Calculated properties

With r²SCAN+rVV10, we obtain for a polar o-phase (Pca21) ZrO<sub>2</sub> (001) film with 6 layers of metal ions and vacuum on both sides (polarization along c, per 27 Å² cell: 4 H<sub>2</sub>O on each side, 1 H⁺ removed from the positive side and added to the negative side) (remark: not checked against measurements) a tensile surface stress along the 5.06 Å in-plane lattice vector (compression negative) of 0.32 N/m, a surface stress τ transverse to the 5.06 Å unit-cell edge (τ > 0 tensile) of -0.84 N/m and a surface shear stress magnitude along the 5.06 Å cell vector of 0.44 N/m.